Calculated properties

crystal, system, method, remark, result
amorphous HfO₂ film surface with an areal OH density of 6.7/nm², "reaction O-H* + acetone → O-(acetone·H)*, cell footprint 1.19 nm²", HSE06-D3(BJ)//r2SCAN+rVV10, r2SCAN+rVV10 missed its lab check on barriers; a lower path may exist; one patch of a glass that a learned potential made, activation barrier (from the adsorbed state) 1.05 eV; transition-state energy (relative to the separated reactants) -0.03 eV
Si₀.₅Ge₀.₅(100)-(2×1):H (1 H per dimer atom), "reaction Si-H* + MoCl5 → Si-Cl* + MoHCl4, 1.22 nm² surface unit cell, gas-phase pressure of 10 Pa", transition-state theory on optB88-vdW//r2SCAN+rVV10, r2SCAN+rVV10 missed its lab check on sticking probabilities; one random arrangement of the alloy; the saddle may be that of another motion; with estimated vibrations, log10 of the rate constant of the reaction from the adsorbed state in s⁻¹ (250 °C) 6.2
pristine Cu(100), "reaction Ru(EtCp)2 → C14H17Ru* + H* (by C-H scission; Ru(EtCp)2 = bis(ethylcyclopentadienyl)ruthenium) at a full inhibitor layer of aniline (bound by aniline → C6H6N* + ½ H2; 3.9 per nm²), 1.01 nm² surface unit cell, gas-phase pressure of 10 Pa", transition-state theory on optB88-vdW//r2SCAN+rVV10, not checked against measurements; assumes that the H is carried off; crowded by its periodic images; with estimated vibrations, "log10 of the net rate per site in s⁻¹, ignoring competing reactions (150 °C) -21.5; log10 of the net rate per site in s⁻¹, ignoring competing reactions (250 °C) -17.6; log10 of the net rate per site in s⁻¹, ignoring competing reactions (350 °C) -14.8"
pristine Ru(0001), "tetrakis(dimethylamido)hafnium adsorbed on a full inhibitor layer of butyltrihydroxysilane (bound by Si(nBu)(OH)3 → SiC4H11O3* + ½ H2; 5.1 per nm²), less one molecule per cell,, cell footprint 1.57 nm²", optB88-vdW//r2SCAN+rVV10, not checked against measurements; the reference layer relaxed to a lower form, molecular adsorption energy (negative if bound) -0.84 eV
clean TiN(100) surface, "reaction Ru(cymene)(chd) → Ru(cymene)* + chd* (Ru(cymene)(chd) = (1,3-cyclohexadiene)(p-cymene)ruthenium) at a full inhibitor layer of bis(dimethylamino)dimethylsilane (bound by SiMe2(NMe2)2 → SiC4H12N* + C2H6N*; 1.1 per nm²), cell footprint 1.78 nm²", r2SCAN+rVV10, an unconfirmed saddle; other bonds change too, Bader charge of the reacting Ti atom at the transition state 1.79 e; Bader charge of the reacting Ru atom at the transition state 0.32 e
amorphous SiO₂ film surface with an areal OH density of 4.1/nm², "(cyclopentadienyl)tris(dimethylamido)zirconium adsorbed on a full inhibitor layer of (dimethylamino)trimethylsilane (bound by SiMe3(NMe2) + H* → SiC3H9* + C2H7N; 2.8 per nm²), less one molecule per cell,, cell footprint 1.45 nm²", transition-state theory on HSE06-D3(BJ)//r2SCAN+rVV10, not checked against measurements; one patch of a glass that a learned potential made; the slab has a lower form; with estimated vibrations, Arrhenius activation energy of molecular desorption (250 °C) 0.74 eV; log10 of the rate constant of molecular desorption in s⁻¹ (150 °C) 10.2; log10 of the rate constant of molecular desorption in s⁻¹ (250 °C) 11.9; log10 of the rate constant of molecular desorption in s⁻¹ (350 °C) 13.0
wurtzite CoO(0001) with 5.7 bridging OH per nm² (a model of cobalt's native oxide), "reaction O-[C3H9Si]* + Hf(NMe2)4 → O-Hf(NMe2)3* + [C3H9Si]NMe2 (Hf(NMe2)4 = tetrakis(dimethylamido)hafnium) at a full inhibitor layer of (dimethylamino)trimethylsilane (bound by SiMe3(NMe2) + H* → SiC3H9* + C2H7N; 2.8 per nm²), less one molecule per cell,, 1.40 nm² cell", optB88-vdW//r2SCAN+rVV10, not checked against measurements; this method nearly closes the oxide's gap, transition-state energy (relative to the separated reactants) 0.11 eV; activation barrier (from the adsorbed state) 0.77 eV; reaction energy (from the separated reactants to the adsorbed products) -0.48 eV; reaction energy (from the separated reactants to the separated products) -0.85 eV
(0001)-oriented hexagonal La₂O₃ with a hydroxyl-terminated surface carrying 10.0 OH sites per nm², "reaction Ru(tmm)(CO)3 → RuC7H6O3* (in which the surface's O-H bond parts; Ru(tmm)(CO)3 = tricarbonyl(trimethylenemethane)ruthenium) at a full inhibitor layer of butanethiol (bound by BuSH + OH* → C4H9S* + H2O; 5.8 per nm²), less one molecule per cell,, 1.20 nm² surface unit cell, gas-phase pressure of 10 Pa", transition-state theory on HSE06-D3(BJ)//r2SCAN+rVV10, "not checked against measurements; a higher saddle may lie on the way; an unconfirmed saddle; the slab has a lower form; the surface has many forms, and lower ones may exist; with estimated vibrations", "Arrhenius activation energy of the reaction from the adsorbed state (250 °C) 2.41 eV; log10 of the rate constant of the reaction from the adsorbed state in s⁻¹ (250 °C) -10.9; log10 of the forward rate per site in s⁻¹, ignoring the reverse reaction (250 °C) -19.3"
"Si(110), with one H on each top Si atom", "reaction Si-H* + MoCl5 → Si-Cl* + MoHCl4, 1.25 nm² cell, gas at 10 Pa", transition-state theory on optB88-vdW//r2SCAN+rVV10, r2SCAN+rVV10 missed its lab check on sticking probabilities, log10 of the rate constant of the reaction from the adsorbed state in s⁻¹ (250 °C) 3.7
pristine Mo(110), "reaction C9H13O3Si* + H2 → SiPh(OMe)3 + H* at a full inhibitor layer of trimethoxy(phenyl)silane (bound by SiPh(OMe)3 → SiC9H13O3* + ½ H2; 1.3 per nm²), 1.54 nm² surface unit cell, gas-phase pressure of 10 Pa", transition-state theory on rev-vdW-DF2//r2SCAN+rVV10, r2SCAN+rVV10 missed its lab check on layers' densities and losses; a barrierless path may exist, Arrhenius activation energy of the reaction from the adsorbed state (250 °C) 0.32 eV; log10 of the rate constant of the reaction from the adsorbed state in s⁻¹ (250 °C) 9.2; log10 of the reverse rate constant in s⁻¹ (250 °C) 5.6; log10 of the reaction probability per collision (250 °C) -22.6
H/Ge(100)-(2×1) at one H per dimer atom, "reaction Ge-H* + MoF6 → Ge-F* + MoHF5, 1.28 nm² surface unit cell, gas-phase pressure of 10 Pa", transition-state theory on HSE06-D3(BJ)//r2SCAN+rVV10, r2SCAN+rVV10 missed its lab check on sticking probabilities; a higher saddle may lie on the way; an electron probably moves on adsorption; its electronic state is in doubt; the path was followed in a higher electronic state, "log10 of the net rate per site in s⁻¹, ignoring competing reactions (150 °C) -4.4; log10 of the net rate per site in s⁻¹, ignoring competing reactions (250 °C) -3.5; log10 of the net rate per site in s⁻¹, ignoring competing reactions (350 °C) -2.9; log10 of the net rate per site in s⁻¹, ignoring competing reactions (450 °C) -2.4"
"native oxide of tungsten, modeled as amorphous WO₃ with 4.1 OH per nm²", "reaction Ru(tmm)(CO)3 → Ru(tmm)(CO)2* + CO (Ru(tmm)(CO)3 = tricarbonyl(trimethylenemethane)ruthenium) at a full inhibitor layer of 3-hexyne (bound by hexyne + H* → C6H11*; 2.7 per nm²), cell footprint 1.46 nm²", rev-vdW-DF2//r2SCAN+rVV10, not checked against measurements; one patch of a glass that a learned potential made, reaction energy (from the separated reactants to the adsorbed products) 1.54 eV; reaction energy (from the separated reactants to the separated products) 1.59 eV